DFT results

ZnAgSb (space group P63mc) | DFT (PBEsol) | mass density 7.710 g/cm^3 | average nearest-neighbor distance 2.740 Å | cell length a 4.278 Å | unit cell dimension c 8.018 Å | average of the 7 shortest interatomic distances from the Ag site 2.772 Å
Cu3Co4Si (space group I4/mmm) | DFT (PBEsol) | mass density 8.868 g/cm^3 | average nearest-neighbor distance 2.378 Å | cell length a 3.893 Å | unit cell dimension c 11.23 Å | average of the 8 shortest interatomic distances from the Cu site 2.413 Å
monoclinic BaSi₄O₉ (space group C2, monoclinic) | HSE06 hybrid DFT | mass density 4.116 g/cm^3 | average nearest-neighbor distance 1.707 Å | cell length a 7.086 Å | lattice parameter b 11.30 Å | unit cell dimension c 4.324 Å | β (conventional cell) 113.5 degrees
hexagonal Y₃CoZn₂Al₃ (space group P6̄2m, hexagonal) | r2SCAN meta-GGA | mass density 5.097 g/cm^3 | average nearest-neighbor distance 2.707 Å | cell length a 6.961 Å | unit cell dimension c 4.173 Å | average of the 9 shortest interatomic distances from the Co site 2.670 Å